Calculated properties

[r²SCAN+rVV10] 3R-LaCuO2: ΔEf = -2.50 eV atom⁻¹
[r²SCAN] Sc4Si2N (I4/mmm): ΔEf = -1.11 eV atom⁻¹
[r²SCAN] AgAuTe4 (P2/c): ΔEf = -0.09 eV atom⁻¹
[r²SCAN] titanium vanadium silicide Ti3V2Si3 (P63/mcm): ΔEf = -0.80 eV atom⁻¹